| crystal | symmetry | system | theory | minimum optical phonon frequency ω_min at the Γ point (imaginary modes negative) [cm-1] |
|---|---|---|---|---|
| fluorite-type lanthanum dihydride | Fm-3m | +1.5% [001] uniaxial strain, lateral dimensions fixed | PET-OMAD-S (machine-learned potential) | 589.1 |